Q: What does r²SCAN give for Ti₂AlGe₃ (No. 38)?
A: The D_calc is 5.96 g cm⁻³, the energy above the lowest-energy combination of other phases is -7 meV atom⁻¹, the E_coh is 4.57 eV atom⁻¹ and the electronic DOS g(EF) is 0.30 per eV per atom.

Q: What does r²SCAN give for Zn₂Sn₅P₈ (No. 111)?
A: The shear modulus is 37 GPa and the modulus of elasticity in tension is 90 GPa.

Measurements on Mn4Si7 (P-4c2) find a formation enthalpy of -308.5 kJ/mol (298 K).
Task: estimate the r²SCAN result for Mn₄Si₇ (No. 116).
Answer: formation energy per atom -0.2 eV atom⁻¹

Task: estimate the PBEsol result for the (001) surface of Mg3Pd13Si2 (P4/mmm).
Answer: surface energy σ 1.5 J m-2